crystal	system	method	remark	one-third of the trace of the ¹⁷O hyperfine tensor [MHz]	oxygen-17 principal hyperfine parameter A of smallest magnitude [MHz]	¹⁷O HFC tensor principal value of intermediate magnitude [MHz]	¹⁷O hyperfine principal value (largest in magnitude) [MHz]
low-density a-InGaZnO4 (ρ = 5.53 g/cm³)	O atom (neighbours Ga at 1.86 Å (which has 4 O), Zn at 1.98 Å (2 O), Zn at 2.01 Å (5 O), In at 2.30 Å (5 O); 3.09 Å from the defect) at an O vacancy (charge +1; the missing O was bonded to 2 In, 1 Ga and 1 Zn; nearest metals Zn at 1.7 Å, Ga at 1.9 Å, In at 2.3 Å, In at 2.7 Å and Zn at 3.8 Å)	LAK on r2SCAN geometries	not checked against measurements; a learned potential made the glass; this form is never the stable one in HSE06	-39.6	-28.6	-28.7	-61.6
indium zinc oxide (amorphous, 1 In per 1 Zn)	O atom (neighbours Zn at 2.02 Å (which has 4 O), Zn at 2.02 Å (4 O), Zn at 2.06 Å (4 O), In at 2.14 Å (4 O); 2.36 Å from the defect) at an O vacancy (charge +1; the missing O was bonded to 2 In and 2 Zn; nearest metals Zn at 1.9 Å, In at 2.0 Å, In at 2.1 Å, Zn at 2.3 Å and Zn at 3.1 Å)	HSE06 on r2SCAN geometries	not checked against measurements; a learned potential made the glass; it may ionize in a larger cell; this form is never the stable one in HSE06	-58.8	-50.3	-50.3	-76.0
amorphous 3:1:2 indium-gallium-zinc oxide	O atom (neighbours Ga at 1.85 Å (which has 4 O), Zn at 1.90 Å (4 O), Zn at 2.00 Å (4 O); 2.37 Å from the defect) at interstitial H (charge 0; as H on metal; nearest metals Zn at 1.9 Å, In at 2.0 Å, Ga at 2.6 Å, In at 2.9 Å and Zn at 3.0 Å)	HSE06 on r2SCAN geometries	a learned potential made the glass; the structure isn't a minimum in HSE06; this form is never the stable one in HSE06	-18.1	-0.6	-0.6	-53.0
amorphous 3:1:1 indium-gallium-zinc oxide	O atom (neighbours Ga at 1.85 Å (which has 5 O), Zn at 2.06 Å (5 O), In at 2.11 Å (4 O), In at 2.20 Å (6 O); 3.52 Å from the defect) at an O vacancy holding one H (charge 0; as H on metal; the missing O was bonded to 3 In; nearest metals In at 2.0 Å, In at 2.1 Å, In at 2.1 Å, Ga at 3.5 Å and In at 3.8 Å)	r2SCAN	not checked against measurements; a learned potential made the glass; it may ionize in a larger cell; this form is never the stable one in HSE06	-99.0	-84.0	-84.0	-129
amorphous 2:1:3 indium-gallium-zinc oxide	O atom (neighbours Zn at 1.91 Å (which has 3 O), Zn at 1.92 Å (5 O), Zn at 1.96 Å (5 O), Zn at 2.36 Å (4 O); 2.6 Å from the defect) at interstitial H (charge 0; as H on metal; nearest metals Zn at 1.7 Å, Zn at 1.8 Å, Zn at 2.1 Å, Zn at 3.5 Å and Ga at 3.5 Å)	HSE06 on r2SCAN geometries	a learned potential made the glass; the structure isn't a minimum in HSE06; this form is never the stable one in HSE06	-19.8	5.5	5.7	-70.6
gallium zinc oxide (amorphous, 1 Ga per 1 Zn)	O atom (neighbours Ga at 1.86 Å (which has 4 O), Ga at 1.88 Å (3 O), Zn at 1.96 Å (4 O); 3.07 Å from the defect) at an O vacancy (charge +1; the missing O was bonded to 2 Ga and 1 Zn; nearest metals Ga at 1.8 Å, Zn at 2.5 Å, Ga at 2.7 Å, Zn at 3.6 Å and Ga at 3.7 Å)	LAK on r2SCAN geometries	not checked against measurements; a learned potential made the glass; this form is never the stable one in HSE06	-71.5	-60.5	-60.6	-93.5
indium gallium oxide (amorphous, 3 In per 1 Ga)	O atom (neighbours In at 2.04 Å (which has 6 O), In at 2.09 Å (5 O), In at 2.13 Å (6 O); 3.0 Å from the defect) at an O vacancy (charge +1; the missing O was bonded to 1 In and 2 Ga; nearest metals Ga at 1.7 Å, Ga at 2.2 Å, In at 2.2 Å, In at 3.2 Å and Ga at 3.2 Å)	r2SCAN	not checked against measurements; a learned potential made the glass; this form is never the stable one in HSE06	-29.3	-20.0	-20.2	-47.7
amorphous 1:2:1 indium-gallium-zinc oxide	O atom (neighbours Ga at 1.85 Å (which has 4 O), Ga at 1.88 Å (4 O), Zn at 2.05 Å (5 O); 2.89 Å from the defect) at an O vacancy holding one H (charge 0; as H on metal; the missing O was bonded to 1 In and 2 Ga; nearest metals In at 1.7 Å, Ga at 1.8 Å, In at 2.7 Å, Ga at 2.8 Å and Ga at 3.3 Å)	LAK on r2SCAN geometries	not checked against measurements; a learned potential made the glass; it may ionize in a larger cell; this form is never the stable one in HSE06	-103	-91.0	-92.0	-125
amorphous In-Ga-Zn oxide (In:Ga:Zn = 4:2:3)	O atom (neighbours Zn at 1.98 Å (which has 4 O), Zn at 2.01 Å (5 O), In at 2.13 Å (5 O), In at 2.24 Å (5 O); 2.95 Å from the defect) at an O vacancy (charge +1; the missing O was bonded to 4 In; nearest metals In at 2.2 Å, In at 2.3 Å, In at 2.4 Å, In at 2.5 Å and In at 3.2 Å)	LAK on r2SCAN geometries	not checked against measurements; a learned potential made the glass; it may ionize in a larger cell; this form is never the stable one in HSE06	-49.2	-42.5	-42.6	-62.5
indium zinc oxide (amorphous, 1 In per 5 Zn)	O atom (neighbours Zn at 1.92 Å (which has 3 O), Zn at 1.95 Å (4 O), Zn at 1.97 Å (4 O), Zn at 2.11 Å (4 O); 3.3 Å from the defect) at an O vacancy holding one H (charge 0; as H on metal; the missing O was bonded to 2 In and 1 Zn; nearest metals In at 2.3 Å, Zn at 2.5 Å, Zn at 2.6 Å, In at 2.7 Å and In at 2.8 Å)	HSE06 on r2SCAN geometries	not checked against measurements; a learned potential made the glass; the structure isn't a minimum in HSE06; this form is never the stable one in HSE06	-27.2	-18.0	-18.3	-45.3
amorphous 1:3:6 indium-gallium-zinc oxide	O atom (neighbours Zn at 1.94 Å (which has 4 O), Zn at 1.97 Å (4 O), In at 2.04 Å (4 O); 2.31 Å from the defect) at interstitial H (charge 0; as H on metal; nearest metals Zn at 1.7 Å, In at 2.3 Å, Zn at 2.5 Å, Ga at 2.6 Å and Ga at 3.2 Å)	HSE06 on r2SCAN geometries	a learned potential made the glass; the structure isn't a minimum in HSE06; this form is never the stable one in HSE06	-43.0	1.0	-1.0	-129
indium zinc oxide (amorphous, 1 In per 2 Zn)	O atom (neighbours Zn at 1.90 Å (which has 4 O), Zn at 1.95 Å (4 O), In at 2.08 Å (4 O); 2.97 Å from the defect) at an O vacancy (charge +1; the missing O was bonded to 1 In and 2 Zn; nearest metals Zn at 1.9 Å, In at 2.0 Å, Zn at 2.9 Å, Zn at 3.3 Å and Zn at 3.4 Å)	LAK on r2SCAN geometries	not checked against measurements; a learned potential made the glass; it may ionize in a larger cell; this form is never the stable one in HSE06	-106	-91.0	-92.0	-135